Within harmonic transition-state theory on rev-vdW-DF2, the OSiO* → SiO* + O* step on the Si-terminated PtSi(011) slab (axes b < a < c) (remark: this method missed its lab check on barriers) is found to have a log10 of the forward rate constant in s⁻¹ at 200 °C of -4.0, a log10 of the forward rate constant in s⁻¹ at 300 °C of -1.1 and a log10 of the forward rate constant in s⁻¹ at 400 °C of 1.0.

Within r2SCAN-D4//ωB97X-D3(BJ), the gas-phase dissociative ionization e⁻ + Mo(C4H6)(CO)4 → Mo(CO)4 + 1,3-C4H6⁺ + 2 e⁻ (ligand: butadiene) (remark: not checked against measurements) is found to have a thermochemical threshold E$_{th}$(0 K) of 10.64 eV.

Within PBEsol on r2SCAN+rVV10 geometries, a vacant N site at the (21$\bar{3}$0)-oriented 180° domain wall in w-AlN (an IDB* with a kink every 2½ cells, whose step moves those kinks, charge +3, one defect per 123 Å² of wall) (remark: not checked against measurements) is found to have a domain-wall motion barrier without the defect, for the same wall area of 1.397 eV.

Within ωB97X-D3(BJ), the gas-phase silyl-transfer TS leading from the reactants PtCl2(CO)2 and SiH4 to the products Pt(SiH3)Cl(CO)2 and HCl (step 1 of the 2-step singlet mechanism) is found to have an imaginary frequency magnitude of 195 cm-1, a length of the additional Pt-H bond between the two reactants of 1.75 Å, a bond order (Mayer) of the additional Pt···H bonding interaction between the reactants of 0.29 and a Σq_Hirshfeld (atoms of reactant 1) of -0.03 e.

a-InGaZnO (In:Ga:Zn = 2:1:1) (defect-free, quenched sample 4) was studied in LAK ΔSCF on r2SCAN geometries (remark: such values missed their lab check; a learned potential made the glass), where its change in the mean O 1s − In 3d binding energy difference relative to crystalline In$_{2}$O$_{3}$ equals 0.01 eV, its shift in mean XPS binding energy difference (O 1s − Ga 2p), referenced to crystalline β-phase Ga$_{2}$O$_{3}$ equals -0.46 eV and its change in the mean O 1s − Zn 2p binding energy difference relative to crystalline ZnO equals -0.40 eV.

Within r2SCAN + Boltzmann transport with a constant relaxation time, Pd$_{2}$Ga (space group Pnma) (r2SCAN structure, axes b < a < c) (remark: this method missed its lab check on Hall coefficients for a constant mean free path) is found to have an ordinary Hall coefficient R$_{0}$ at 295 K in a weak field parallel to a (negative for electron-like carriers) of 1.88 ×10⁻¹⁰ m³/C, a low-field ordinary Hall constant at 295 K for a field applied along the b direction (positive if hole-like) of 0.247 ×10⁻¹⁰ m³/C, a low-field ordinary R$_{H}$ (295 K, H ∥ c) of 2.69 ×10⁻¹⁰ m³/C and an orientationally averaged weak-field ordinary Hall coefficient at 295 K of 1.60 ×10⁻¹⁰ m³/C.

Within ωB97M-V/SMD//B3LYP-D4 with no outer waters and a literature proton hydration energy, the ligand exchange [Ti(OH)$_{4}$(H$_{2}$O)$_{2}$] + C$_{2}$F$_{3}$O$_{2}$⁻ + H⁺ → [TiO(C$_{2}$F$_{3}$O$_{2}$)(OH)(H$_{2}$O)$_{3}$] + H$_{2}$O in water (ligand, in any protonation state: trifluoroacetate) (remark: not checked against measurements, and ωB97M-V/SMD's mean absolute error on binding constants is 8.1 log units) is found to have a log_10 K (25 °C) of 3.4 and a standard-state reaction Gibbs free energy (25 °C) of -19.7 kJ mol⁻¹.

the dissociation of adsorbed MoO$_{2}$(NH$_{3}$) into adsorbed MoO(NH$_{3}$) and O on Mo/N-terminated β-Mo$_{2}$N(001) was studied in harmonic transition-state theory on rev-vdW-DF2 (remark: this method missed its lab check on barriers), where its log10 of the forward rate constant in s⁻¹ at 200 °C equals -3.1, its log10 of the forward rate constant in s⁻¹ at 300 °C equals -0.4, its log10 of the forward rate constant in s⁻¹ at 400 °C equals 1.5 and its log10 of the reverse rate coefficient in s⁻¹ per surface site at 300 °C, for unit coverages of the reacting species equals 10.2.

the reaction CH3CH(CH2)CH3* → CH3CH(CH)CH3* + H* on Al-terminated γ-TiAl(110) was studied in RPBE//rev-vdW-DF2 (remark: not checked against measurements), where its reaction energy at infinite separation of the adsorbed species equals 0.08 eV.

ZrCl4 adsorbed on bare RuAl(110) (coverage 1.00 per nm², intact) was studied in r2SCAN+rVV10 (remark: this method missed its lab check), where its adsorption energy (negative if bound) equals -2.91 eV.

Within DD-RSH-CAM + a hydrogenic model with r2SCAN's band mass, a Sn dopant on an In site (Sn$_\text{In}$) in bixbyite diindium trioxide (space group Ia$\bar{3}$) (on the 8a site with 6 O neighbours at a mean 2.18 Å) (remark: the host's gap may be too wide; this method missed its lab check) is found to have a (+1/0) level relative to the valence band maximum of 3.65 eV and a (+1/0) level's depth below the conduction band minimum of 0.03 eV.

Within r2SCAN+rVV10//rev-vdW-DF2, the reaction Al(N(CH3)2)3Cl* → Al(N(CH3)2)3* + Cl* on Al/Ni-terminated NiAl(110) (remark: the same calculation in rev-vdW-DF2 missed its lab check) is found to have an activation barrier relative to the adsorbed reactant of 0.67 eV.

Off-center H on Ir's site in IrAl (space group Pm-3m) was studied in PBEsol + defect scattering theory (remark: not checked against measurements; spin-orbit coupling would change it), where its Δρ$_{0}$/c in the dilute limit equals 7.75 μΩ cm per at.%.

B3-type GaN with cation-site occupancies of 8.33% Mg and 8.33% Zr (stress-free, one quasi-random Ga40Mg4Zr4N48 cell) was studied in DFT-LDA (remark: not checked against measurements), where its a lattice parameter equals 4.513 Å.

Within r2SCAN+rVV10, the reaction Al(C2H5)2* + F* + C2H6(g) → Al(C2H5)3* + HF(g) at a top Al atom (originally bonded to 4 F and 2 O) on amorphous AlOF (in a rebuilt form of the surface, 1.39 nm² cell) (remark: not checked against measurements; a state may be metastable; one site of one small amorphous model) is found to have a reaction energy for uptake of the ligand of 4.58 eV.

Within B2GP-PLYP-D3(BJ)//ωB97X-D3(BJ), the dissociative attachment of a free electron to PFCl$_{2}$ (gas phase, products PFCl⁻ and Cl) (remark: not checked against measurements) is found to have a thermochemical threshold E$_{th}$(0 K) of 2.26 eV.

The reaction Mo(CO)6 → Mo(CO)5* + CO on amorphous HfO2 with 6.7 OH per nm² (1.19 nm² cell, gas at 10 Pa) was studied in transition-state theory on HSE06-D3(BJ)//r2SCAN+rVV10 (remark: r2SCAN+rVV10 missed its lab check on sticking probabilities; one patch of a glass that a learned potential made), where its Arrhenius activation energy of the reaction from the adsorbed state at 250 °C equals 1.20 eV, its log10 of the surface reaction rate constant relative to the adsorbed state, k in s⁻¹, T = 250 °C equals 1.3, its log10 of the backward rate constant (s⁻¹) at 250 °C equals 6.9 and its log10 of the reaction probability at 250 °C equals -7.3.

one Na atom on free-standing monolayer 1H-MoS2 with a vacancy of one Mo and three of its S neighbours (cut from the upper face) was studied in rev-vdW-DF2 on r2SCAN+rVV10 geometries (remark: the same calculation in r2SCAN+rVV10 missed its lab check), where its E$_{sheet}$ + E$_{free}$ atom − E$_{sheet}$+atom at the most stable site equals 2.27 eV, its saddle-point energy for permeation relative to the free atom equals -0.58 eV, its energy of the most strongly bound site measured from the adatom state on the pristine sheet equals -1.08 eV and its saddle-point energy for permeation through the sheet, relative to an adatom on the pristine sheet equals 0.61 eV.

lutetium monosilicide (space group Cmcm) ((010) top surface, current in that plane and perpendicular to [001], single crystal with fully diffuse surfaces) was studied in r2SCAN + a Boltzmann size-effect model (remark: not checked against measurements; its bulk resistivity comes from a calculation that missed its lab check), where its electrical resistivity as a 5 nm thin film at 295 K equals 88.6 uOhm cm, its electrical resistivity as a 10 nm thin film at 295 K equals 71.9 uOhm cm and its electrical resistivity as a 20 nm thin film at 295 K equals 62.4 uOhm cm.

interstitial H in amorphous In-Ga oxide (In:Ga = 1:1) (Fermi level at the conduction band minimum, against ½H2) was studied in HSE06 (relaxed in HSE06) (remark: a learned potential made the glass; not checked against measurements), where its sample-to-sample standard deviation of the lowest-energy-site formation energy, charge state +1 equals 0.11 eV and its σ(E$_{f}$) across samples (lowest-energy site, q = -1, only the hydride for q = -1) equals 0.17 eV.

Within LAK on r2SCAN geometries, an O atom (bonded to 4 In; 3.06 Å from the defect) at an O vacancy (charge +2; the missing O was bonded to 1 In and 2 Ga; nearest metals Ga at 2.0 Å, In at 2.1 Å, Ga at 2.3 Å, Zn at 2.7 Å and In at 3.4 Å) in a-InGaZnO (In:Ga:Zn = 3:1:1) (remark: such values missed their lab check; a learned potential made the glass) is found to have a ¹⁷O C_Q of 1.57 MHz.

A La dopant on a Zn site (La$_\text{Zn}$) in zinc telluride (space group F$\bar{4}$3m) was studied in r2SCAN+rVV10 with HSE06 band edges (remark: a further charge may be stable; this method missed its lab check), where its most positive stable charge equals 1 e and its minimum stable charge q$_{min}$ equals 0.00 e.

Within PBE0-D3(BJ) on r2SCAN+rVV10 geometries, one triplet O2 molecule in amorphous HfSiO4 (at one cell's bottleneck, in a ring of 3 Hf, 4 Si and 7 O atoms, centred 1.88 Å from the nearest atom of the undisturbed glass, closest contact O to O 2.37 Å) (remark: not checked against measurements; a learned potential made the glass; bonds of the glass change; the search can miss sites where the gas takes an electron or reacts; the energy may include a settling of the glass) is found to have a permeation barrier (highest point on the lowest-barrier path through the glass, relative to the free gas) of 1.62 eV and an activation energy for diffusion, from the most stable site to the top of the easiest path through the glass of 1.63 eV.

Within LDA on r2SCAN geometries, the intrinsic I$_{1}$ fault on the (0001) plane in indium mononitride (space group P6$_{3}$mc) (under 2% compressive biaxial strain in the plane) (remark: not checked against measurements) is found to have a planar fault energy of 26.7 mJ/m².